We ran PBE on Ta5Al2C3 in R-3m (-1% biaxial strain in the (0001) plane) and found that its electronic DOS in a window of about ±0.2 eV centered on the Fermi energy is 0.170 states/eV per atom, its E_strain is 3.903 meV per atom and its half-trace of the in-plane stress tensor (compression negative) is -4.637 GPa. When trigonal NbTaN2 in P-3m1, No. 164 (+2.4% biaxial strain in the (0001) plane) is calculated with PBEsol, the electronic DOS in a window of about ±0.2 eV centered on the Fermi energy is 0.246 states/eV per atom. We ran SCAN on hexagonal Ga2NP in P-6m2, No. 187 (on the lattice of Al2NP) (remark: doubtful) and found that its electronic DOS in a window of about ±0.2 eV centered on the Fermi energy is 0.033 states/eV per atom. We ran LDA (VWN) on hexagonal Co3GdB2 in P6/mmm, No. 191 (+1.5% uniaxial strain along [0001]) and found that its electronic DOS in a window of about ±0.2 eV centered on the Fermi energy is 0.580 states/eV per atom, its electron spin polarization in an energy window around EF is -0.35 % and its largest atomic spin magnetic moment is 6.905 μB. When monoclinic Cu2CdMgO4 in Pm, No. 6 is calculated with PBE (remark: doubtful: the cell isn't fully relaxed), the electronic DOS in a window of about ±0.2 eV centered on the Fermi energy is 0.898 states/eV per atom and the largest atomic spin magnetic moment is 0.015 μB. When Nd2NiO4 in I4/mmm (at 9 GPa) is calculated with r2SCAN+rVV10 (remark: not the ground state; doubtful), the electronic DOS in a window of about ±0.2 eV centered on the Fermi energy is 0.282 states/eV per atom and the electron spin polarization in an energy window around EF is 99.55 %. When orthorhombic NiPtCoMn in Pmmm, No. 47 (-1.5% biaxial strain in the (100) plane) is calculated with WC, the electronic DOS in a window of about ±0.2 eV centered on the Fermi energy is 1.088 states/eV per atom, the mean magnitude of the group velocity on the Fermi surface is 2.605 10⁵ m/s, the electron spin polarization in an energy window around EF is 33.40 % and the largest atomic spin magnetic moment is 2.792 μB. When InBNSb in P3m1 (-1.2% biaxial strain in the (0001) plane) is calculated with LDA, the electronic DOS in a window of about ±0.2 eV centered on the Fermi energy is 0.126 states/eV per atom, the E_strain is 4.135 meV per atom and the half-trace of the in-plane stress tensor (compression negative) is -3.115 GPa. When tetragonal CuW in P4/nmm, No. 129 is calculated with LDA (VWN), the electronic DOS in a window of about ±0.2 eV centered on the Fermi energy is 0.558 states/eV per atom and the mean magnitude of the group velocity on the Fermi surface is 4.160 10⁵ m/s. When orthorhombic W2VTa in Pmmm, No. 47 is calculated with r2SCAN, the electronic DOS in a window of about ±0.2 eV centered on the Fermi energy is 0.898 states/eV per atom and the mean magnitude of the group velocity on the Fermi surface is 4.994 10⁵ m/s. When monoclinic Al4Cu3 in C2/m, No. 12 (on the lattice of Ni3Al4) is calculated with PBEsol, the electronic DOS in a window of about ±0.2 eV centered on the Fermi energy is 0.338 states/eV per atom. We ran PBEsol on CuInSn2O6 in Pmm2 (+1.2% uniaxial strain along [001]) and found that its electronic DOS in a window of about ±0.2 eV centered on the Fermi energy is 0.232 states/eV per atom, its electron spin polarization in an energy window around EF is -73.49 %, its largest atomic spin magnetic moment is 0.175 μB, its E_strain is 0.606 meV per atom and its axial stress under uniaxial loading (tensile positive) is 1.126 GPa. When hexagonal Pd5La in P6/mmm, No. 191 (on the lattice of LaCo5) is calculated with PBE, the electronic DOS in a window of about ±0.2 eV centered on the Fermi energy is 0.590 states/eV per atom. We ran vdW-DF-C09 on WC in R3m (-2.4% biaxial strain in the (0001) plane) and found that its electronic DOS in a window of about ±0.2 eV centered on the Fermi energy is 0.374 states/eV per atom, its mean magnitude of the group velocity on the Fermi surface is 4.604 10⁵ m/s, its E_strain is 27.10 meV per atom and its half-trace of the in-plane stress tensor (compression negative) is -18.48 GPa. When an atomically thin sheet of PbGeSe2Te is calculated with LDA (VWN), the electronic DOS in a window of about ±0.2 eV centered on the Fermi energy is 0.771 states/eV per atom. We ran PBEsol on rock salt indium(II) telluride (at 2 GPa) and found that its electronic DOS in a window of about ±0.2 eV centered on the Fermi energy is 0.470 states/eV per atom. When Ni3Au2Cd3 in Pmmm (+1.6% biaxial strain in the (001) plane) is calculated with PBEsol (remark: doubtful), the electronic DOS in a window of about ±0.2 eV centered on the Fermi energy is 0.425 states/eV per atom. When monoclinic WNbAs2P2 in Cm, No. 8 (+3% uniaxial strain along [001], other dimensions held) is calculated with PBEsol, the electronic DOS in a window of about ±0.2 eV centered on the Fermi energy is 0.430 states/eV per atom, the E_strain is 12.37 meV per atom and the axial stress under uniaxial loading (tensile positive) is 8.037 GPa. We ran r2SCAN on orthorhombic MoB4 (molybdenum tetraboride) in Immm, No. 71 and found that its electronic DOS in a window of about ±0.2 eV centered on the Fermi energy is 0.074 states/eV per atom. We ran LAK on hexagonal VMoP2Br2 in P-6m2, No. 187 and found that its electronic DOS in a window of about ±0.2 eV centered on the Fermi energy is 0.933 states/eV per atom. When tetragonal HgPt5P in P4/mmm, No. 123 (+3.6% biaxial strain in the (001) plane) is calculated with PBE, the electronic DOS in a window of about ±0.2 eV centered on the Fermi energy is 0.653 states/eV per atom, the E_strain is 35.78 meV per atom and the half-trace of the in-plane stress tensor (compression negative) is 8.715 GPa. When InSb in Pmmn is calculated with PBE, the electronic DOS in a window of about ±0.2 eV centered on the Fermi energy is 0.612 states/eV per atom and the mean magnitude of the group velocity on the Fermi surface is 7.973 10⁵ m/s. We ran PBE on cubic HgRu3C in Pm-3m, No. 221 (-3% uniaxial strain along [110]) and found that its electronic DOS in a window of about ±0.2 eV centered on the Fermi energy is 1.267 states/eV per atom, its E_strain is 10.10 meV per atom and its axial stress under uniaxial loading (tensile positive) is -8.267 GPa. We ran PBEsol on rhombohedral VHf4C5 in R-3m, No. 166 and found that its electronic DOS in a window of about ±0.2 eV centered on the Fermi energy is 0.288 states/eV per atom.